Computed values

Task: estimate the LDA on rescaled PBEsol geometries result for a kink in a close-packed, triangular-microfaceted step of type B bounding the (111) terrace of Al (space group Fm-3m) (derived from the unreconstructed high-index (9 11 5) face with one kink every 7.1 Å and 8.2 Å wide terraces) (remark: the same calculation in r2SCAN+rVV10 missed its lab check; not converged with the slab's thickness or the k-mesh).
Answer: kink creation energy 93 meV, inverse linear density of thermal kinks estimated at 25 °C with no kink–kink interaction 5.5 nm, inverse linear density of thermal kinks estimated at 200 °C with no kink–kink interaction 1.7 nm and inverse linear density of thermal kinks estimated at 400 °C with no kink–kink interaction 0.99 nm